When an isolated pair of neutral Mo and Pd atoms (lowest electronic state found, classical scattering by the repulsive part of the potential, Mo striking Pd at rest, by laboratory energy) is calculated with scalar-relativistic r²SCAN (remark: not checked against measurements), the nuclear stopping cross section at 190 eV is 437 eV Å², the nuclear stopping cross section at 570 eV is 866 eV Å², the nuclear stopping cross section at 1902 eV is 1700 eV Å² and the nuclear stopping cross section at 5705 eV is 2760 eV Å².